First-principles data

With r2SCAN+rVV10, we obtain for HfO2:(Al,H) in the polar Pca2₁ phase, 6.25% cation-site Al and 3.12% anion-site H (relaxed lattice parameters and positions (zero stress), one Hf30Al2O62H2 SQS, no configurational averaging) a calculated density of 10.171 g cm⁻³ and an effective IR-active phonon frequency of 315 1/cm. Calculations on Hf(cyclo[CCHCHCHCH])(N(CH3)2)3 adsorbed on Si-terminated HfSi(210) (axes b < c < a) with r2SCAN+rVV10//rev-vdW-DF2 (remark: the same calculation in rev-vdW-DF2 missed its lab check; an adsorbate's ring lies on the surface, and has nearly left its metal) yield a formation energy relative to Hf(s), CH4(g), NH3(g) and H2(g) of 7.63 eV. With PBEsol (partly with r2SCAN force constants) + T-matrix and Boltzmann transport, we obtain for a substitutional Cu impurity at the B site in zinc-blende BP (F-43m, no. 216) (charge -2, defect conc. 1E20 cm-3, w/o free-carrier scattering) (remark: the same calculation in r2SCAN missed its lab check on dopants that give free carriers; from a small supercell, whose images affect the defect strongly) a lattice thermal conductivity reduction at room temperature of 68 % and an additional thermal resistivity at room temperature of 4.3 m K/kW. Calculations on the gas-phase abstraction Ru(MeCp)2 + H → Ru(cyclo[C(CH2)CHCHCHCH])(MeCp) + H2 with PBE0-D3(BJ)//ωB97X-D3(BJ) (remark: the same calculation in ωB97M-V missed its lab check on activation energies) yield a ΔH‡ (298 K, doublet path, vs. separated reactants) of 19.0 kJ mol⁻¹. Calculations on an O atom (in C4H10InO3; bonded to 2 O) of the adsorbed product of the step O-InEt2* + O3 → O-InEt(OOOEt)* (earlier: InEt3 binds at O-H and loses Et as C2H6) on α-cristobalite SiO2(101) with 4.9 single silanols per nm² (coverage 0.61 per nm²) with r2SCAN+rVV10 (remark: the product may have lower forms) yield a length of the shortest oxygen–oxygen bond of 1.43 Å, a longest O–O bond length of 1.45 Å and a vertical offset Δz from the highest non-H atom of the pre-adsorption surface of 2.4 Å. Calculations on the aqueous cleavage of the Si-Cl bond of SiH(SiH3)2-Cl (a cluster model of silicon after a halogen's etch) by HF2⁻ (3 further explicit waters, etchant at 1 mol/L, associative path) with DLPNO-CCSD(T)/CBS//B3LYP-D4 plus ωB97M-V/SMD solvation (remark: this method missed its lab check; rough, as its top isn't a saddle) yield an activation free energy at 25 °C (largest rise from the reactants or any earlier minimum) of 31.9 kJ mol⁻¹ and a log10 of the pseudo-first-order Eyring rate constant per bond in s⁻¹ at 25 °C and 1 mol/L etchant of 7.2. Calculations on an O atom (bonded to 1 In and 2 Ga; 3.54 Å from the defect) at an O vacancy holding one H (charge -1; as H on metal; the missing O was bonded to 1 In and 2 Ga; nearest metals Ga at 1.6 Å, In at 1.7 Å, Ga at 2.2 Å, Ga at 3.3 Å and In at 3.4 Å) in amorphous In-Ga mixed oxide with a molar In-to-Ga ratio of 1:5 with LAK on r2SCAN geometries (remark: such values missed their lab check; a learned potential made the glass; metals trap two of the electrons, and in HSE06 such forms are almost never as stable as charge +1; includes a lasting rearrangement of the glass) yield a ¹⁷O quadrupole coupling constant (C_Q) of 5.15 MHz. With DD-RSH-CAM, we obtain for a B dopant on a Te site (B_{Te}) in ZnTe a B–Zn nearest-neighbour bond length for charge +1 of 2.24 Å, a Δr(B) from the lattice site, q = +1 of 0.77 Å, a B–Zn nearest-neighbour bond length for charge 0 of 2.10 Å and a Δr(B) from the lattice site, q = 0 of 0.55 Å. Calculations on a Ru dopant on a Zn site (Ru_{Zn}) in ZnO (total magnetization (μB): 1 for q = +3, 0 for q = +2) with DD-r2SCAN yield a mass-weighted atomic displacement between the relaxed +3 and +2 charge states of 2.37 amu^½ Å and a ΔR_max between charge states +3 and +2 of 0.16 Å. With HSE06 ΔSCF on r2SCAN geometries, we obtain for a Zn atom (neighbours O at 1.89, 1.94, 1.96 and 2.06 Å; nearest metal In at 2.97 Å; 2.29 Å from the defect) at interstitial H (charge +1; as a hydroxyl; nearest metals Zn at 2.3 Å, Zn at 2.5 Å, In at 2.6 Å, In at 2.8 Å and In at 2.8 Å) in amorphous InGaZnO_x (In/Ga/Zn molar ratio 3/1/1) (remark: not checked against measurements; a learned potential made the glass; includes a lasting rearrangement of the glass; without the cell's charged background, about 0.2 eV higher per unit of positive charge) a Zn 2p binding energy relative to the average for zinc in the defect-free film of 0.22 eV. With LAK on r2SCAN geometries, we obtain for a Ga atom (bonded to 4 O; 3.24 Å from the defect) at an O vacancy (charge +2; the missing O was bonded to 1 In and 2 Ga; nearest metals Ga at 1.9 Å, Ga at 2.3 Å, In at 2.5 Å, In at 3.0 Å and Ga at 3.2 Å) in amorphous InGaZnO_x (In/Ga/Zn molar ratio 2/3/1) (remark: such values missed their lab check; a learned potential made the glass) a quadrupole interaction constant C_Q of the ⁷¹Ga nucleus of 23.8 MHz. Calculations on the reaction AlH(N(CH3)2)* → AlH* + N(CH3)2* on Al/Ru-terminated RuAl(110) with harmonic transition-state theory on optB88-vdW//rev-vdW-DF2 (remark: the same calculation in rev-vdW-DF2 missed its lab check on barriers) yield a log₁₀ of the forward rate constant kf (s⁻¹) at 200 °C of 0.6, a log₁₀ of the forward rate constant kf (s⁻¹) at 300 °C of 2.4, a log₁₀ of the forward rate constant kf (s⁻¹) at 400 °C of 3.7 and a 300 °C reverse rate constant per site at unit coverages, log10(k/s⁻¹) of 9.9.